Simulation summary

rhombohedral LaInTeSe [R3m]; mTASK; hole eff. mass (directional harmonic avg.): 0.238 mₑ
tetragonal Zr2MoGe2 (zirconium molybdenum germanide) [P4/mbm]; GGA-PBEsol; formation energy from the elements: -0.75 eV atom⁻¹
tetragonal Ag5F4I [I4/m], +0.75% biaxial strain in the (001) plane; HSE; computed lowest direct band-gap energy E_dir: 2.225 eV; strain-induced change in total energy: 0.513 meV/atom; average in-plane normal stress (+ tensile, − compressive): 0.733 GPa
hexagonal intermetallic YZnAl [P63/mmc], on the lattice of YZnSn; HISS; computed band gap: 0.00 eV
cubic intermetallic ZrCo7 [Fm-3m], on the lattice of ZrIr7; OFR2; total magnetic moment per atom: 1.32 μ_B/atom
wurtzite AlN [P63mc], +1.12% shear strain between [11-20] and [1-100]; GGA-PBEsol; hole eff. mass (directional harmonic avg.): 0.677 mₑ; strain-induced change in total energy: 0.486 meV/atom; tangential stress: 1.338 GPa
TaNbHf2Se6Te2 [P3m1]; r2SCAN+rVV10; computed band gap: 0.00 eV
orthorhombic intermetallic RuCoCu2Al2 [Fmm2]; r²SCAN; unit cell dimension a: 4.660 Å; b lattice parameter: 8.709 Å; unit-cell parameter c: 7.741 Å; ρ_calc: 7.211 g/cm^3; average nearest-neighbor distance: 2.379 Å